DFT results

Within r²SCAN, monoclinic SrPd(SeO$_3$)$_2$ (C2/c) is found to have an RMS atomic displacement (Se, a axis, 298 K) of 0.109 Å, a √⟨u_b²⟩ of Se at 298 K of 0.097 Å, an rms displacement of Se along c at 298 K of 0.099 Å, an RMS atomic displacement (O, a axis, 298 K) of 0.143 Å, a √⟨u_b²⟩ of O at 298 K of 0.111 Å and an rms displacement of O along c at 298 K of 0.113 Å.
hexagonal SrCaPt$_8$B$_2$ (P6/mmm) was studied in r²SCAN, where its main component V$_{zz}$ of the EFG tensor at B equals -0.32 ×10²¹ V/m², its unsigned quadrupole coupling constant (QCC) of B equals 0.318 MHz and its B NQR frequency ν$_{NQR}$ (highest line) equals 0.159 MHz.
Within r2SCAN+rVV10, a neutral Cr vacancy in CuAlCr4Te8 (F-43m) (Cr-rich) (remark: ends as Al on Cr's site, 4.7 Å from a vacancy of Al) is found to have an energy of formation of 1.4 eV.
Within r2SCAN with spin–orbit coupling, hexagonal Ni$_3$Ga (P6$_3$/mmc) is found to have a magnetic anisotropy constant K of 0.35 MJ/m³ and an E$_{MAE}$ of 0.032 meV per magnetic atom.
Within HSE06 with spin–orbit coupling, In0.3125Al0.6875N/GaN on ZnO(0001) (remark: the electron barrier from the first layer into the second missed its lab check) is found to have a calculated energy gap of the first layer of 3.193 eV.
Within r2SCAN with spin–orbit coupling, hexagonal ScMn$_6$P$_4$ (P$\bar{6}$m2) is found to have a scandium orbital moment m$_{orb}$ for S ∥ c of -0.004 μB.
monoclinic Ba$_3$PtN (P2$_1$/m) was studied in r2SCAN+rVV10, where its ρ × λ (worst axis) equals 907 ×10⁻¹⁶ Ω m².
Within r2SCAN with HSE06 band edges, W on Ta's site in TbTaO4 (C2/c) (remark: further charges may be stable) is found to have an emission bandwidth at 300 K for hole capture by a center of charge 0 of 0.70 eV.
Within r2SCAN+rVV10, NbSe$_3$(001) (P2$_1$/m) on CoGa(110) (Pm$\bar{3}$m) is found to have a work of interfacial separation of 1.17 J m-2, a minimum distance across the interface d$_{min}$ of 2.33 Å and a contact potential V$_c$ of 0.34 eV.
Substitutional K on the Ba site in double perovskite barium magnesium tungstate (Fm$\bar{3}$m) was studied in DD-RSH-CAM (remark: further charges may be stable), where its (+/0) defect level above the top of the valence band equals 1.44 eV and its (+/0) defect level below the bottom of the conduction band equals 4.09 eV.
Valence-band holes in monoclinic Bi$_4$Te$_5$S (Cm) was studied in HSE06 with spin–orbit coupling, where its maximum PF/τ at 600 K equals 27 ×10¹⁰ W/(m K² s) and its maximum PF/τ at 900 K equals 40 ×10¹⁰ W/(m K² s).
orthorhombic Cu$_2$CdSnTe$_2$S$_2$ (Fmm2) was studied in r2SCAN+rVV10, where its RMS atomic displacement (Sn, a axis, 298 K) equals 0.113 Å, its √⟨u_b²⟩ of Sn at 298 K equals 0.106 Å, its rms displacement of Sn along c at 298 K equals 0.101 Å, its RMS atomic displacement (Te, a axis, 298 K) equals 0.123 Å, its √⟨u_b²⟩ of Te at 298 K equals 0.111 Å and its rms displacement of Te along c at 298 K equals 0.108 Å.
Within r²SCAN, cubic Cr$_3$AlC (Pm$\bar{3}$m) is found to have an asymptotic Curie temperature of 128 K.
Substitutional O on the N site in orthorhombic LaCuHf$_2$N$_4$ (Cmcm) (Wyckoff 4c, x = 0, y = 0.44, z = 0.25, at equilibrium with the competing phases the host would decompose into) was studied in r2SCAN with HSE06 band edges (remark: further charges may be stable), where its midgap formation energy equals 0.88 eV.
Within r²SCAN, alpha-Sr3(PO4)2 (R-3m) (at 300 K) is found to have a phonon thermal conductivity along the a axis of 1.9 W/m-K and a lattice contribution to the b-axis thermal conductivity of 1.9 W/m-K.
Within HSE06, substitutional B on the Sn site in trigonal BaGaSnH (P3m1) is found to have a (0/-) defect level above the top of the valence band of 0.18 eV and a (0/-) defect level below the bottom of the conduction band of 0.64 eV.
rhombohedral LaNiPt$_2$ (R$\bar{3}$m) was studied in r2SCAN with spin–orbit coupling, where its platinum orbital moment m$_{orb}$ for S ∥ c equals 0.016 μB.
rhombohedral W$_2$MnFe$_3$ (R$\bar{3}$m) was studied in r2SCAN with spin–orbit coupling, where its tungsten orbital moment m$_{orb}$ for S ∥ c equals -0.017 μB and its Mn orbital magnetic moment (spin quantization axis along a) equals 0.006 μB.
Zn0.8125Cd0.1875S0.625Se0.375/In0.4375Al0.5625As0.375P0.625 on Ge(110) was studied in HSE06 with spin–orbit coupling (remark: this method failed a lab check: barrier for electrons), where its electron barrier from the first layer into the second layer equals 0.288 eV.
Within r²SCAN, 197Au Mössbauer spectroscopy of trigonal SrYAu$_2$Ga$_2$ (P$\bar{3}$m1) is found to have a Mössbauer quadrupole splitting of gold of 3.63 mm/s, a main component V$_{zz}$ of the EFG tensor at Au of 34.2 ×10²¹ V/m² and an EFG asymmetry (Au) of 0.00.
V2AuN (R-3m, #166) was studied in r2SCAN with spin–orbit coupling, where its magnetic anisotropy constant K equals 1.43 MJ/m³ and its E$_{MAE}$ equals 0.22 meV per magnetic atom.
tetragonal Ca$_3$SnTe$_4$ (P4/mmm) was studied in r2SCAN with spin–orbit coupling (remark: The undoped crystal's own electrons and holes change the coefficient by 10 μV/K or more up to 10¹⁸ per cm³ at 900 K, and the second set's often at heavier doping and lower temperature too. Those values hang on the gap, and on giving electrons and holes the same relaxation time. r2SCAN usually makes a gap too narrow. HSE06 gives these bands a gap of 0.86 eV), where its undoped electrical conductivity over relaxation time along the a axis at 300 K equals 1.4e-05 ×10¹⁸ per Ω m s and its intrinsic σ/τ along c at 300 K equals 9.5e-08 ×10¹⁸ per Ω m s.
Within HSE06 with spin–orbit coupling, valence-band holes in tetragonal Cu$_2$InGaSe$_4$ (I$\bar{4}$2m) is found to have a peak thermoelectric power factor per relaxation time at 300 K for a thermopower magnitude of 100 μV/K or more of 7.4 ×10¹⁰ W/(m K² s).
Within r²SCAN, monoclinic Ca$_4$PtZn (C2/c) is found to have a main component V$_{zz}$ of the EFG tensor at Pt of -12.9 ×10²¹ V/m² and an EFG asymmetry (Pt) of 0.10.